formula	symmetry	theory	remark	enthalpy of formation [eV per atom]
Fe7 Mn3 Ni2 Pd2	P4mm	r2SCAN meta-GGA	doubtful: it includes the strain energy of another functional's geometry	0.14